vitreous MgSiO₃, reaction Mg-O + HF → Mg-F + H-O of one molecule with one Mg-O bond, at one 2.35 Å bond picked as typical, with the attacked Mg bonded to 6 O, and the leaving O to 1 Si and 3 Mg at angles of 79°, 113° and 126° to the bond, before the molecule comes | r2SCAN+rVV10 (remark: a learned potential made the glass) | Bader charge of the attacked Mg: 1.70 e | Bader charge of the leaving O: -1.65 e